At the rev-vdW-DF2 on r²SCAN+rVV10 geometries level, the reaction Si-N + H2 → Si-H + H-N of one molecule with one Si-N bond in a-SiN:H ([H] = 20 at.%, cell composition Si₄₄N₆₂H₂₆) (at one 1.88 Å bond picked for a low transition state, with the attacked Si bonded to 4 N, and the leaving N to 3 Si at angles of 119° and 129° to the bond) (remark: the same calculation in r2SCAN+rVV10 missed its lab check on reaction energies; the glass is a bond-switching model; counted from a lower form of the glass) shows an energy of the product minus that of the free molecule plus the empty glass of -0.33 eV.